Computed values

Task: estimate the PBE result for ordered Zr₀.₂₅Hf₀.₇₅C (R3̄m).
Answer: mass density 11.05 g/cc, mean nearest-neighbour (NN) spacing 2.328 angstrom, a-axis length 3.297 angstrom, c-axis lattice parameter 32.31 angstrom and average distance from the Hf site to its 6 nearest neighbors 2.326 angstrom

Q: What does PET-OMat-S (machine-learned potential) give for a free-standing 2D crystal of stannic sulfide (remark: without LO-TO splitting)?
A: The highest optical phonon frequency at Γ is 349 cm^-1.

Q: What does PBEsol give for VTi₃O₆ (R3) (uniaxial [112̄0] strain of +2.25%, laterally clamped) (remark: doubtful: the average over energy may be far from the value at the Fermi level itself, and can even change the other way)?
A: The near-E_F spin polarization is -44.55 %.

Q: What does HSE06@PBE give for kyanite (Al2SiO5) (P-1) (+3% uniaxial strain along [001])?
A: The computed bandgap energy is 7.48 eV.
Experimentally, unstrained Al2SiO5 (kyanite, P-1) has a band gap of 9.4 eV (300 K, normal-incidence specular reflectance).

Q: What does PBEsol give for BaTiO3 (Amm2) (+2% biaxial strain in the (010) plane, other dimensions held)?
A: The strain-induced change in total energy is 9.759 meV/atom and the avg. in-plane stress (+ = tension) is 6.078 GPa.

Task: estimate the r²SCAN+rVV10 result for ZrSi₃O₈ (C2/m) (remark: doubtful: it includes the strain energy of another functional's geometry).
Answer: ΔE_f -3.04 eV/atom

Q: What does PBEsol give for GaAgCs₂Cl₆ (P4/mmm)?
A: The mass density is 4.122 g/cc, the mean nearest-neighbour (NN) spacing is 2.662 angstrom, the a-axis length is 5.042 angstrom, the c-axis lattice parameter is 10.40 angstrom and the average distance from the Ag site to its 4 nearest neighbors is 2.521 angstrom.

Task: estimate the PBEsol result for ordered Sn₀.₇₅Ge₀.₂₅O₂ (Pmmm).
Answer: mass density 6.673 g/cc and mean nearest-neighbour (NN) spacing 1.997 angstrom

Task: estimate the PBEsol result for ordered Zr₀.₅Ti₀.₅Si₂ (Amm2) (+1% strain applied along the [010] axis).
Answer: DOS(E_F) 0.212 states/eV per atom and longitudinal stress in uniaxial tension (+) or compression (−) 2.102 GPa

Task: estimate the PBE0@PBE result for ordered CdSe₀.₅Te₀.₅ (P3m1) (under biaxial strain of +3% in the (0001) plane).
Answer: computed minimum direct energy gap 1.505 eV

Task: estimate the PBEsol result for MoZrN₂ (C2/m) (under biaxial strain of -1.6% in the (001) plane).
Answer: average volume per atom 10.8 A^3/atom

Q: What does r²SCAN give for Sn₄PbS₅ (I4/mmm) (under biaxial strain of -1.5% in the (001) plane)?
A: The strain-induced change in total energy is 5.879 meV/atom and the avg. in-plane stress (+ = tension) is -2.585 GPa.